| Compound | Symmetry | Case | Theory | Remark | Result |
|---|---|---|---|---|---|
| a-Ta2O5 with a surface OH coverage of 4.7 per nm² | - | MoO2Cl2 adsorbed on a full inhibitor layer of acetic acid (bound by AcOH + OH* → C2H3O2* + H2O; 3.9 per nm²), less one molecule per cell,, lateral cell area: 1.27 nm² | ωB97M-V//r2SCAN+rVV10 | not checked against measurements; one patch of a glass that a learned potential made; the slab has a lower form | molecular adsorption energy (negative if bound) -1.81 eV |
| indium(III) arsenide | - | Ga(In) center, charge q = 0, n_def = 1×10²⁰ cm⁻³ | HSE06 (partly with r2SCAN force constants) + T-matrix and Boltzmann transport | the same calculation in r2SCAN missed its lab check | lattice thermal conductivity at 300 K (with only the defect's mass change) 24.8 W/(m K); lattice thermal conductivity at 300 K (with only the defect's force-constant change) 24.9 W/(m K) |
| a-SiO2 with a surface OH coverage of 4.1 per nm² | - | reaction [C2F3O2]* + Mo(CO)6 → [C2F3O2]Mo(CO)5* + CO at a full inhibitor layer of CF3COOH (bound by CF3COOH + OH* → C2O2F3* + H2O; 3.4 per nm²), 1.45 nm² surface unit cell, gas-phase pressure of 10 Pa | transition-state theory on r2SCAN+rVV10 | not checked against measurements; an unconfirmed saddle; one patch of a glass that a learned potential made; the slab has a lower form; with estimated vibrations | log10 of the net rate per site in s⁻¹, ignoring competing reactions (150 °C) -10.1; log10 of the net rate per site in s⁻¹, ignoring competing reactions (250 °C) -8.1; log10 of the net rate per site in s⁻¹, ignoring competing reactions (350 °C) -6.8 |
| adsorbed Co(CO)3(NO) on an unsupported MoS2 monolayer | - | not dissociated, surface concentration 0.72E14 cm-2 | r2SCAN+rVV10 | not checked against measurements | adsorption energy (negative if bound) -0.40 eV |
| gas-phase reaction WBr6 + H2 → WHBr5 + HBr | - | - | transition-state theory on r2SCAN-D4//ωB97M-V | not checked against measurements | log10 of the rate per molecule in s⁻¹ under 100 Pa of the co-reactant (200 °C) -7.5; log10 of the rate per molecule in s⁻¹ under 100 Pa of the co-reactant (300 °C) -5.4; log10 of the rate per molecule in s⁻¹ under 100 Pa of the co-reactant (400 °C) -4.0 |
| dissociative electron ionisation of an isolated WOBr3 molecule giving neutral WBr3, O⁺ and 2 outgoing electrons | - | - | r2SCAN-D4//ωB97X-D3(BJ) | not checked against measurements | thermochemical threshold energy at 0 K 20.97 eV |
| gas-phase oxygen transfer CoCp(CO) + N2O → CoOCp(CO) + N2 | - | - | r2SCAN-D4//ωB97X-D3(BJ) | the same calculation in ωB97M-V missed its lab check on transition metals' reaction enthalpies; a species has a lower, rearranged form | reaction enthalpy at 298 K -139.6 kJ/mol |
| amorphous In-Ga-Zn oxide (In:Ga:Zn = 5:1:6) | - | O atom (bonded to 1 In, 1 Ga and 2 Zn; 2.72 Å from the defect) at an O vacancy holding one H (charge -1; as H on metal; the missing O was bonded to 2 In and 2 Zn; nearest metals Zn at 2.0 Å, Zn at 2.1 Å, In at 2.1 Å, In at 2.3 Å and In at 3.7 Å) | DFT (r2SCAN) | not checked against measurements; a learned potential made the glass; metals trap two of the electrons, and in HSE06 such forms are almost never as stable as charge +1; includes a lasting rearrangement of the glass; without the cell's charged background, about 0.2 eV higher per unit of positive charge; with the core hole its sign may differ | initial-state O 1s binding-energy shift (relative to its element's mean in the defect-free film) 0.52 eV; initial-state O 1s binding-energy shift (relative to the same atom without the defect) -0.03 eV |
| isolated neutral Cl–Cs atom pair | - | lowest-energy state found, zero impact parameter, as a function of c.m. collision energy | scalar-relativistic r2SCAN | not checked against measurements | distance of closest approach (at 1000 eV) 0.593 Å; distance of closest approach (at 3000 eV) 0.4005 Å |
| gaseous Si(OH)2(OEt)2 | - | name: diethoxydihydroxysilane | ωB97M-V//ωB97X-D3(BJ) | - | O 2p share of the orbital emptied by vertical ionization 73 %; C 2p share of the orbital emptied by vertical ionization 18 %; H 1s share of the orbital emptied by vertical ionization 6 %; root-mean-square radius of the orbital emptied by vertical ionization 2.1 Å |
| wurtzite AlN with 50% Lu on the cation sublattice | - | stress-free, Al24Lu24N48 SQS supercell, one configuration | DFT-PBEsol | - | longitudinal sound speed along c at open circuit 5.40 km/s |
| the gas-phase reaction Nb2Br10 → 2 NbBr5 | - | - | RPBE//PBE0-D3(BJ) | not checked against measurements | dissociation enthalpy at 298 K -35.5 kJ/mol |
| hydrogen interstitial (H_i) in a-In-Ga-Zn-O with In:Ga:Zn = 1:3:6 | - | charge: -1, H–Ga bonds: 1.58 Å and 1.96 Å, nearest O to H: 2.42 Å | DFT (r2SCAN) | a learned potential made the glass; this method's wavenumbers just missed their lab check | highest harmonic wavenumber of H 1853 cm-1; Bader charge of H -0.46 e |
| gaseous 1,3,5-C6H3F3 | - | name: 1,3,5-trifluorobenzene | CCSD(T)//ωB97X-D3(BJ) | - | vertical ionization energy 9.94 eV; adiabatic ionization energy 9.61 eV |
| a free-standing (100) film of 8 cation layers cut from tetragonal (P42/nmc) ZrO2 | - | indexed on a 3.6 × 3.6 × 5.2 Å cell, at -3% biaxial strain, bare | one-shot HSE06 on r2SCAN+rVV10 orbitals and geometries | not checked against measurements | energy of the equally strained crystal that it was cut from relative to the bulk monoclinic (P21/c) phase without strain 152.3 meV per cation |
| Ga2O3 (amorphous) | - | O atom (bonded to 3 Ga; 3.15 Å from the defect) at an O vacancy (charge +2; the missing O was bonded to 3 Ga; nearest metals Ga at 2.4 Å, Ga at 2.5 Å, Ga at 2.6 Å, Ga at 3.5 Å and Ga at 3.5 Å) | DFT (r2SCAN) | not checked against measurements; a learned potential made the glass; includes a lasting rearrangement of the glass; without the cell's charged background, about 0.2 eV higher per unit of positive charge; with the core hole its sign may differ | initial-state O 1s binding-energy shift (relative to its element's mean in the defect-free film) 0.26 eV; initial-state O 1s binding-energy shift (relative to the same atom without the defect) -0.25 eV |
| gas-phase reaction [GaEtCl2]2 → 2 GaEtCl2 | - | - | PBE0-D3(BJ) | - | dissociation enthalpy at 298 K 108.2 kJ/mol; reaction entropy at 298 K and 1 bar 199 J/(mol K) |
| α-aluminium oxide | R-3c | Ru interstitial migration, path: the lowest for long-range travel within one plane, charge +1 | DFT (r2SCAN) | a rival form or path lies close; the supercell may bias an open shell's anisotropy; not checked against measurements | migration barrier at a hydrostatic volume change of -1.5% 2.887 eV; migration barrier at a hydrostatic volume change of +1.5% 2.691 eV; migration barrier at -2% biaxial strain in the (001) plane 2.737 eV; migration barrier at +2% biaxial strain in the (001) plane 2.740 eV; migration barrier at -1% strain under uniaxial stress along [100] in the most favourable orientation 2.759 eV; migration barrier at +1% strain under uniaxial stress along [100] in the most favourable orientation 2.746 eV |
| InGaZnO4 quenched into the amorphous state at 270 K ps⁻¹ | - | O atom (bonded to 1 In and 2 Ga at 1.85 to 2.24 Å), sample 8, generated by quenching, no defect introduced | r2SCAN with semicore states | such values missed their lab check; a learned potential made the glass | quadrupole coupling C_Q of ¹⁷O 5.33 MHz |
| water-induced Ga–As bond scission in aqueous Ga(OH)2(H2O)-AsH2 (a molecular model of GaAs) | - | +2 explicit H2O, pure H2O, hydrolysis | LC-ωPBE-D3(BJ)/SMD//B3LYP-D4 | this method missed its lab check; the change with temperature is unreliable; the metal has fewer neighbors than in many solids, so may react far more easily than its film; the metal may hold too few waters; ωB97M-V's barriers on metals are below measured ones | log10 of the Eyring rate per bond in s⁻¹ (80 °C, in pure water) 1.7; log10 of the Eyring rate per bond in s⁻¹ (160 °C, in pure water) 2.0 |
| amorphous In-Ga oxide (In:Ga = 3:1) | - | Ga atom (bonded to 4 O at 1.82 to 1.86 Å) (the lower in coupling of 2 such), defect-free, quenched sample 4 | r2SCAN with semicore states | such values missed their lab check; a learned potential made the glass | quadrupole coupling C_Q of ⁷¹Ga 9.9 MHz |
| Cu4ScSn | F-43m | crystal structure from r2SCAN | HSE06 + Boltzmann transport with a constant mean free path | the same calculation in r2SCAN missed its lab check; the lattice has imaginary phonons at 295 K in one or more functionals | apparent carrier density from the size of the mean Hall coefficient at 295 K 2.81 ×10²² cm⁻³; Hall mobility at 295 K per nm of mean free path 1.79 cm²/(V s) |
| alpha-beryllia | - | Zr(Be) center | r2SCAN with HSE06 band edges | less sure for a partly filled d or f shell; an unsure finite-size correction; the host's gap may be too narrow | transition level above valence band (+2/+1) 5.19 eV; transition level below conduction band (+2/+1) 4.38 eV; transition level above valence band (-2/-4) 8.88 eV; transition level below conduction band (-2/-4) 0.69 eV |
| gaseous MoO2Cl(NEtMe) | - | name: chloro(ethylmethylamido)dioxomolybdenum | binary-encounter-Bethe (BEB) theory on Hartree-Fock orbitals with an ωB97M-V threshold | not checked against measurements; Hartree-Fock's electronic state may differ from DFT's | total electron-impact ionization cross section at 10 eV 0.0582 Å²; total electron-impact ionization cross section at 12 eV 0.309 Å²; total electron-impact ionization cross section at 15 eV 1.28 Å²; total electron-impact ionization cross section at 20 eV 4.91 Å²; total electron-impact ionization cross section at 30 eV 10.9 Å²; total electron-impact ionization cross section at 50 eV 16.5 Å² |
| tungsten semicarbide | P-31m | V(W)⁰ center, reference state for the removed atom: pure W | DFT (r2SCAN) | not checked against measurements | defect formation energy 1.4 eV |
| reaction Rh(cyclo[CH2CH2CHCHCH2CHCHCH])(acac)* → Rh(acac)* + cyclo[CH2CH2CHCHCH2CHCHCH]* on Rh(211) | - | acac: acetylacetonate | rev-vdW-DF2 | - | Rh-C distance in the transition state (breaking bond) 2.54 Å; magnitude of the transition state's imaginary frequency (rigid slab) 44 cm-1; net Bader charge on the adsorbate in the transition state -0.50 e; zero-point correction to the forward barrier -0.02 eV |
| pristine Cu(111) | - | O atom (bonded to N, and to Cu of the surface; one of 2 alike) of intact adsorbed NO2, adsorbate coverage of 1.14 per nm² | PBEsol ΔSCF on r2SCAN+rVV10 geometries | not checked against measurements | core-level O 1s binding-energy shift (relative to O bonded to 2 H in gaseous H2O, after adding the adsorbate-free surface's work function) -3.28 eV |
| CH2CH adsorbed on Al/Ni-terminated NiAl(110) | - | - | rev-vdW-DF2 | this method missed its lab check | formation energy (against CH4(g) and H2(g)) 2.38 eV |
| tetragonal P42/nmc HfO2 co-doped with Al on 6.25% of cation sites and F on 3.12% of anion sites | - | stress-free, Hf30Al2O62F2 SQS supercell, one configuration | DFT (r2SCAN) | not checked against measurements | shortest edge of the pseudocubic cell 5.045 Å; middle edge of the pseudocubic cell 5.058 Å; longest edge of the pseudocubic cell 5.214 Å |
| amorphous In-Ga-Zn oxide (In:Ga:Zn = 4:2:3) | - | O atom (bonded to 2 In and 1 Ga at 1.87 to 2.39 Å), defect-free, quenched sample 4 | DFT (r2SCAN) | such values missed their lab check; a learned potential made the glass; the sign means little, as η is near 1 | quadrupole coupling C_Q of ¹⁷O 3.20 MHz; field-gradient asymmetry η 0.94 |
| gas-phase ion-pair formation e⁻ + SH(NEt2) → SH⁻ + NEt2⁺ (rearranged) + e⁻ | - | - | ωB97M-V//ωB97X-D3(BJ) | not checked against measurements | thermochemical threshold energy at 0 K 5.33 eV |
| H-covered Ge(111) with one adatom bound to each topmost Ge | - | etch step (*Ge)GeF3 + HF(g) → *GeH + GeF4(g) (HF breaking the last Ge-Ge back bond; once the site has reacted with 2 HF), periodic slab with a lateral area of 1.25 nm² | RPBE//r2SCAN+rVV10 | not checked against measurements; a better way to the gas may need less; may include the relief of strain in an etched pit; other bonds change too; the product probably lies well above its usual form | desorption energy of the gaseous product -0.24 eV |